First-principles data

formula  case  method  remark  result
amorphous Si3N4 with surface densities of 4.3 NH2 and 4.3 NH per nm²  reaction N-H* + Hf(MeCp)2Me(OMe) → N-Hf(MeCp)2Me* + MeOH (Hf(MeCp)2Me(OMe) = methoxo(methyl)bis(methylcyclopentadienyl)hafnium) at a full inhibitor layer of acetic acid (bound by AcOH + NH2* → C2H3O2* + NH3; 4.3 per nm²), less one molecule per cell,, 1.16 nm² supercell, gas pressure 10 Pa  transition-state theory on rev-vdW-DF2//r2SCAN+rVV10  not checked against measurements; a spectator ligand has slipped on or left its metal; its edge-sharing tetrahedra may be unusually reactive; one patch of a glass that a learned potential made; the slab has a lower form; with estimated vibrations  common logarithm of the forward reaction rate coefficient (per second, from the adsorbed state) at 250 °C -13.9
amorphous WO3 with 4.1 × 10¹⁴ OH/cm² (model of W native oxide)  reaction O-H* + MoCl5 → O-MoCl4* + HCl at a full inhibitor layer of butylphosphonic acid (bound by BuPO3H2 + OH* → PC4H10O3* + H2O; 1.4 per nm²), less one molecule per cell,, 1.46 nm² supercell, gas pressure 10 Pa  transition-state theory on optB88-vdW//r2SCAN+rVV10  not checked against measurements; one patch of a glass that a learned potential made; with estimated vibrations  common logarithm of the forward reaction rate coefficient (per second, from the adsorbed state) at 400 °C 9.2
amorphous SiO2 with 4.1×10¹⁴ OH/cm²  reaction O-[C8H11O2Si]* + HfCl4 → O-HfCl3* + [C8H11O2Si]Cl at a full inhibitor layer of trimethoxy(phenyl)silane (bound by SiPh(OMe)3 + H* → SiC8H11O2* + CH4O; 2.1 per nm²), 1.45 nm² supercell, gas pressure 10 Pa  transition-state theory on optB88-vdW//r2SCAN+rVV10  not checked against measurements; one patch of a glass that a learned potential made; the slab has a lower form; with estimated vibrations  common logarithm of the forward reaction rate coefficient (per second, from the adsorbed state) at 250 °C -11.3
hydroxylated monoclinic ZrO2(-111) with 4.5 bridging OH nm⁻²  reaction MoCl5 → MoCl4* + Cl* at a full inhibitor layer of butylphosphonic acid (bound by BuPO3H2 + OH* → PC4H10O3* + H2O; 4.5 per nm²), less one molecule per cell,, 1.33 nm² supercell, gas pressure 10 Pa  transition-state theory on HSE06-D3(BJ)//r2SCAN+rVV10  not checked against measurements; an unconfirmed saddle; the reference layer relaxed to a lower form; with estimated vibrations  common logarithm of the forward reaction rate coefficient (per second, from the adsorbed state) at 400 °C 2.1